Computed values

r2SCAN and HSE06 run on CoGeLi2S4 in #7 (remark: signs depend on the cell's orientation) finished: piezoelectric charge coefficient d31 = -1.0 pC/N, piezoelectric charge coefficient d32 = 1.3 pC/N, piezoelectric charge coefficient d33 = -0.2 pC/N, piezoelectric charge coefficient d35 = 2.2 pC/N
r2SCAN run on rubidium lithium hafnium sulfide RbLiHfS3 in #63, 600 K finished: force from third-order IFCs as % of that from second-order IFCs at classical thermal displacements = 29, percent of heat-carrying phonon scattering due to four-phonon processes = 18, percentage of κ_lat carried by phonon coherences = 16